| Formula | Symmetry | System | Method | Remark | Result |
|---|---|---|---|---|---|
| A15 Nb$_3$In | - | W$_{\mathrm{Nb}}$ defect, 1 in 24 | r2SCAN+SOC | doubtful: it includes the strain energy of another functional's geometry | ΔE$_{sub}$ 0.7 eV |
| MgZn2Se2Te | Cm | - | GGA-PBEsol | - | median of the optical transition energies 4.965 eV |
| ZrFe$_4$Al$_8$ | C2/m | Zr$_{\mathrm{Al}}^{0}$ defect (14-fold site), 26-atom cell | PBEsol+DMFT | - | largest long-lived d-shell local moment in the paramagnetic state 1.025 μB; largest instantaneous d-shell moment m$_{inst}$ 1.919 μB |
| Cd$_6$S$_2$SeTe$_3$ | Cm | Se$_{\mathrm{S}}^{0}$ defect (site 2 of 2), 36-atom cell, from the pure elements | GGA-PBEsol | - | energy of formation 0.0 eV |
| chi-WCo$_3$ | - | Sn$_{\mathrm{Co}}$ defect, 1 in 18 | optPBE-vdW | doubtful: it includes the strain energy of another functional's geometry | ΔE$_{sub}$ 1.9 eV |
| CoCu$_7$ | P2$_1$/m | (010) slab, 3.7 Å film | HSE | doubtful | spin polarization P close to the Fermi level 13.83 % |
| TiCu4 | Pnma | - | r2SCAN+D3(BJ) | - | computed band gap 0.0 eV |
| La$_5$Pt$_2$Sn | Fmmm | - | rev-vdW-DF2 | - | DOS near E$_F$ (about ±0.4 eV) 1.054 states/eV per atom |
| Co$_2$Pt$_2$NiAl | C2/m | - | MACE-MPA-0 (machine-learned potential) | - | formation energy from the elements -0.3 eV per atom |
| CaFe$_2$SiP | I4mm | (100) slab, 5.8 Å film | WC | - | electron work function 3.5 eV |
| MgPtCu4 | F-43m | neutral Cu-on-Mg antisite, 24-atom cell | BEEF-vdW | - | DOS near E$_F$ (about ±0.4 eV) 0.363 states/eV per atom |
| CoGeTe | Pbca | (001) slab, 5.5 Å film | WC | doubtful: it includes the strain energy of another functional's geometry | γ$_{surf}$ 1.1 J/m^2 |
| HfVO$_4$ | P2/c | - | HSE | - | computed E$_{LUMO}$ − E$_{HOMO}$ 2.494 eV; largest atomic spin magnetic moment 0.984 μB |
| BaAs | P-62m | - | SCAN+rVV10 | doubtful: it includes the strain energy of another functional's geometry | formation energy from the elements -1.3 eV per atom |
| K$_7$NbAs$_4$ | Pmn2$_1$ | v$_{\mathrm{K}}^{0}$ defect (3-fold site), 24-atom cell, from the pure elements | GGA-PBEsol | - | energy of formation 1.3 eV |
| LiInF$_3$ | - | (001)-oriented slab, about 13 Å thick (on the ordered crystal's own axes) | HISS+SOC | - | electron work function 5.5 eV |